r²SCAN run on amorphous FeYCo (atomic ratio Fe:Y:Co = 67:19:14) (remark: a learned potential made the glass) finished: mass density ρ_m = 6.724 g/cm3, ⟨CN⟩ = 12.1, mean nearest-neighbour bond distance = 2.764 angstrom, E_form = 0.0898 eV atom⁻¹
r2SCAN+rVV10 run on amorphous Si–Al–O–N (34.8 at.% Si, 2.6 at.% Al, 40.7 at.% O and 21.9 at.% N) (remark: a learned potential made the glass) finished: mass density ρ_m = 2.576 g/cm3, Young modulus = 124 GPa, average coordination number of the cations = 3.97, mean nearest-neighbour bond distance = 1.683 angstrom, E_form = -2.19 eV atom⁻¹
r²SCAN run on amorphous Fe70Ni20Zr10 (remark: a learned potential made the glass) finished: mass density ρ_m = 7.763 g/cm3, ⟨CN⟩ = 12.6, mean nearest-neighbour bond distance = 2.636 angstrom, E_form = 0.0330 eV atom⁻¹
r2SCAN+rVV10 run on amorphous Zn–Mg–Ge–O (32.2 at.% Zn, 12 at.% Mg, 3.8 at.% Ge and 51.9 at.% O) (remark: a learned potential made the glass) finished: mass density ρ_m = 4.851 g/cm3, Young modulus = 97.6 GPa, average coordination number of the cations = 4.23, mean nearest-neighbour bond distance = 1.972 angstrom, E_form = -1.89 eV atom⁻¹
r2SCAN+rVV10 run on amorphous Si75Sr15Al10 oxynitride with 49% N (remark: a learned potential made the glass) finished: mass density ρ_m = 3.064 g/cm3, Young modulus = 127 GPa, average coordination number of the cations = 4.43, mean nearest-neighbour bond distance = 1.931 angstrom, E_form = -2.07 eV atom⁻¹
r2SCAN+rVV10 run on amorphous GeSiTe (atomic ratio Ge:Si:Te = 20:6:74) (remark: a learned potential made the glass) finished: mass density ρ_m = 5.252 g/cm3, Young modulus = 20.3 GPa, ⟨CN⟩ = 2.56, mean nearest-neighbour bond distance = 2.662 angstrom, E_form = 0.0612 eV atom⁻¹
r2SCAN+rVV10 run on amorphous Si–B–O–N (32.5 at.% Si, 3.6 at.% B, 51.1 at.% O and 12.8 at.% N) (remark: a learned potential made the glass) finished: mass density ρ_m = 2.204 g/cm3, Young modulus = 79.0 GPa, average coordination number of the cations = 3.86, mean nearest-neighbour bond distance = 1.630 angstrom, E_form = -2.45 eV atom⁻¹
r²SCAN run on amorphous Fe66B34 (remark: a learned potential made the glass) finished: mass density ρ_m = 7.085 g/cm3, ⟨CN⟩ = 12.0, mean nearest-neighbour bond distance = 2.388 angstrom, E_form = -0.0525 eV atom⁻¹
r²SCAN run on amorphous CoP (atomic ratio Co:P = 76:24) (remark: a learned potential made the glass) finished: mass density ρ_m = 7.982 g/cm3, ⟨CN⟩ = 11.8, mean nearest-neighbour bond distance = 2.474 angstrom, E_form = -0.152 eV atom⁻¹
r2SCAN+rVV10 run on amorphous Si–B–Y–O (18.8 at.% Si, 8.7 at.% B, 8.7 at.% Y and 63.8 at.% O) (remark: a learned potential made the glass) finished: mass density ρ_m = 2.989 g/cm3, Young modulus = 64.5 GPa, average coordination number of the cations = 4.34, mean nearest-neighbour bond distance = 1.825 angstrom, E_form = -3.07 eV atom⁻¹
r2SCAN+rVV10 run on amorphous Hf–Ti–O (18.3 at.% Hf, 15 at.% Ti and 66.7 at.% O) (remark: a learned potential made the glass) finished: mass density ρ_m = 7.104 g/cm3, Young modulus = 130 GPa, average coordination number of the cations = 6.01, mean nearest-neighbour bond distance = 2.032 angstrom, E_form = -3.54 eV atom⁻¹
r2SCAN+rVV10 run on amorphous Zn–Ge–O (31.6 at.% Zn, 12.3 at.% Ge and 56.1 at.% O) (remark: a learned potential made the glass) finished: mass density ρ_m = 5.120 g/cm3, Young modulus = 80.4 GPa, average coordination number of the cations = 4.26, mean nearest-neighbour bond distance = 1.929 angstrom, E_form = -1.64 eV atom⁻¹